Simulation summary

4H-SiC (P63mc), Ca on C's site, 4H polytype, hexagonal (h) C site, charge +2, Ca relaxed off the site, no free-carrier scattering, 1e20 defects/cm³, averaged over directions by HSE06 (partly with r2SCAN force constants) + T-matrix and Boltzmann transport (remark: the same calculation in r2SCAN missed its lab check on dopants that give free carriers; may not be converged in the phonon mesh; rough, as its electronic state depends on the k-points) -> lattice thermal conductivity κL at 300 K in the mass-only approximation for defect scattering 322 W/m-K
beta-Si3N4, Cd_Si center, q = -2, defect density 1×10²⁰ cm⁻³, without phonon-carrier scattering, orientational average by r2SCAN + T-matrix and Boltzmann transport (remark: this method missed its lab check on dopants that give free carriers; this method makes the pure crystal's conductivity far too high) -> lattice thermal conductivity κL at 300 K in the mass-only approximation for defect scattering 89.0 W/m-K